First-principles data

Compound & Space group & System & Method & Theoretical band gap [eV] \\
\hline
GeO$_3$Sn & C2/m, monoclinic & ε$_{biax}$ = +1.5% in the (001) plane, all other strains zero & rev-vdW-DF2 & 0.84 \\
Al$_2$S$_2$Se & P$\bar{3}$m1, trigonal & - & HSE03 & 1.12 \\